Computed values

Within rVV10, 1T-PtSe2 (P-3m1) (+0.75% shear strain between [11-20] and [0001]) is found to have a density of states within about 0.2 eV of the Fermi level of 0.265 states/eV per atom, a mean Fermi velocity of 3.936 10⁵ m/s, an energy relative to the unstrained cell of 0.104 meV/atom and a shear stress of 0.202 GPa.
Within PET-OMAD-S (machine-learned potential), ScGaY2N4 (Cmmm) (remark: without LO-TO splitting) is found to have a top optical phonon of 646 cm⁻¹.
Within optPBE-vdW, Nb11Os (Immm) is found to have a density of states within about 0.4 eV of the Fermi level of 1.145 states/eV per atom.
Co2AlGe2 (P-3m1) was studied in SevenNet-l3i5 (machine-learned potential), where its bulk modulus equals 125 GPa.